DFT results

compound & symmetry & system & theory & remark & result \\
\hline
Sc6As3Sb2Bi & C2/m & - & r²SCAN & - & theoretical band-gap energy 0.00 eV \\
HfNi$_{2}$As$_{2}$ (11-20) surface & P-3m1, #164 & 7.9-Å-thick slab & MS1 & - & WF 4.53 eV \\
Rb2TiBr6 & Fm-3m & In substituting for Ti, 1 in 4 & HSE06 & doubtful: the moment doesn't fit the electron count, so bands are partly filled on this k-mesh & theoretical maximum gap around the Fermi energy 2.522 eV; theoretical occupied-unoccupied gap 0.000 eV; total magnetic moment per cell 0.500 μ_B; highest spin moment of any atom 0.042 μ_B \\
Ag$_{2}$HgGeS$_{2}$Te$_{2}$ (110) surface & Fmm2, #42 & 6.0-Å-thick slab & LDA & - & E$_{vac}$ − E$_{CBM}$ 4.42 eV \\
RbKAg$_{2}$Te$_{2}$ & P-3m1, #164 & manganese substitutional on silver, substitution level 1/8 & MACE-MPA-0 (machine-learned potential) & - & ΔE$_{sub}$ 0.86 eV \\
SrGa$_{2}$Al & Pnma, #62 & tin substitutional on aluminum, substitution level 1/8 & HSE06 & - & ΔE$_{sub}$ 0.00 eV \\
ZnN$_{2}$O$_{6}$ & Pa-3, #205 & - & PBEsol & - & theoretical maximum gap around the Fermi energy 3.370 eV; theoretical occupied-unoccupied gap 3.370 eV \\
MoVS3Se & Pmm2 & neutral Se-on-S antisite (site 3 of 3), 24-atom cell, from the pure elements & MACE-MPA-0 (machine-learned potential) & doubtful: it includes the strain energy of another functional's geometry & E$_{f}$ 0.43 eV \\
Li3UO4 & I4/mmm & neutral U vacancy, 40-atom cell & r²SCAN & - & total magnetic moment per cell 1 μ_B; highest spin moment of any atom 0.364 μ_B \\
AgSbSe (010) surface & Pnma, #62 & 4.3-Å-thick slab & PET-OMAD-S+D3(BJ) (machine-learned potential) & - & surface energy γ 0.55 J/m^2 \\
SnGe2Si7 & Imm2 & neutral Si-on-Sn antisite, 50-atom cell & HSE06 & - & theoretical maximum gap around the Fermi energy 0.801 eV; theoretical occupied-unoccupied gap 0.801 eV \\
Mg$_{2}$Zn$_{3}$S$_{4}$Se & Imm2, #44 & - & PBEsol & - & V/N 21.1 Å3/atom \\